Simulation summary

compound, space group, functional, result
In2AlN3, Cmc21, r2SCAN+rVV10, compression modulus 166 GPa
Li4V7O12, C2/m, "HSE06, on the structure from r2SCAN+U, of the electrons alone, at long wavelengths", optical refractive index 2.198; refractive index anisotropy (Δn) 0.370
CaSc2O4, Pnma, "r2SCAN, from the elastic constants", polycrystalline longitudinal sound velocity 8.46 km/s; S-wave velocity VS of the polycrystalline aggregate 4.84 km/s; θD from the elastic constants Cij 702 K
FeAl3Si2, Pbcn, DFT-PBEsol, phonon-limited electrical resistivity at 300 K in the lowest-resistivity direction 31.77 μΩ·cm; ρ_max/ρ_min over crystal directions 3.05; Ziman resistivity ρe-ph at T = 77 K 5.06 μΩ·cm; temperature coefficient of resistivity (TCR) due to electron-phonon scattering at 300 K 0.408 % per K; Drude relaxation time at 300 K 11.1 fs; plasma frequency (PBEsol) 2.80 eV
spinel MgCr2S4, -, Boltzmann equation in r2SCAN, "fractional contribution of intermode tunnelling to κph at T = 300 K from the phonon Boltzmann equation in r2SCAN 1.86 %; mean relative phonon linewidth at 300 K (BTE, r2SCAN) 0.43 %"
Tb2Co2Tl, Cmmm, DFT-r2SCAN, ρ_calc 10.03 g/cm3; ΔE vs. competing phases 13 meV per atom; DOS(EF) 0.57 per eV per atom
Cs3ErTe3, C2/m, "PBEsol, with HSE06's band energies", "acoustic-phonon contribution to the hole resistivity, to the nearest 5% 0.00 %; hole momentum relaxation time 3 fs; mobility of holes along the most favourable axis, computed using full matrix elements 2 cm² V⁻¹ s⁻¹; thermopower magnitude at a hole density of 10¹⁸ cm⁻³ from the same model 570 μV/K; hole density-of-states effective mass (HSE06 bands) 2.49 m₀; p-type weighted mobility μp(md*/m0)^(3/2) 7 cm² V⁻¹ s⁻¹"
Ca4Cd3Pb, I4/mmm, "r2SCAN, from the optical spectrum", plasma frequency of the Drude term 4.03 eV